Q: What does PBE give for RbLiTa2O6 (#155) (on the lattice of KLiTa2O6)?
A: The electron band mass is 0.48 mₑ.

Task: estimate the PET-OMAD-S (machine-learned potential) result for Ta3Nb4N7 (#12) (at 6 GPa).
Answer: cell volume per atom 10.3 Å³/atom

Q: What does r2SCAN give for Rh (Fm-3m)?
A: The elastic stiffness c44 is 199.2 GPa.
When Rh (Fm-3m) is measured, the C44 is 184 GPa (fcc, 300 K).

Task: estimate the PBE result for ordered Mg0.75Zn0.25O (#166) (-3% biaxial strain in the (0001) plane).
Answer: electron band mass 0.35 mₑ

Q: What does SevenNet-l3i5+D3(BJ) (machine-learned potential) give for LiCaGaAs2 (#156) (-1.2% biaxial strain in the (0001) plane) (remark: without LO-TO splitting)?
A: The highest-frequency Γ mode without LO–TO splitting is 374 cm-1.

Q: What does PBEsol give for ScBN2 (P3m1)?
A: The electron band mass is 1.83 mₑ.

Task: estimate the rev-vdW-DF2 result for ordered Zr0.25Ti0.75O2 (#21) (remark: doubtful).
Answer: reciprocal of the direction-averaged inverse hole effective mass 2.559 mₑ

Q: What does GFN1-xTB (tight binding) give for AlB7P8 (#187)?
A: The cell volume per atom is 17.2 Å³/atom.